compound & space group & case & method & E_form [eV] \\
\hline
PbSn2HgTe4 & P2/m & Te_Sn^0 (site 1 of 2), 32-atom cell, from the pure elements & PBEsol & 0.69 \\